Computed values

formula, case, functional, Hirshfeld charge on the less positive Si at the reaction site in the product [e], Hirshfeld charge on the more positive Si at the reaction site in the product [e]
gas-phase reaction SiCl3(CH2CH2CH3) + cyclo[CH2SiH2CH2SiH2] → SiCl2(CH2CH2CH3)(CH2SiH2CH2SiH2Cl), second reactant: a molecular model of a carbosilane ring of two Si; surface modeled: a low-k organosilicate, ωB97X-D3(BJ), 0.34, 0.37
gas-phase reaction SiCl3(CH2CH2CH3) + cyclo[NHSiH2NHSiH2] → SiCl2(CH2CH2CH3)(NHSiH2NHSiH2Cl), second reactant: a molecular model of a silazane ring of two Si; surface modeled: silicon nitride, ωB97X-D3(BJ), 0.39, 0.40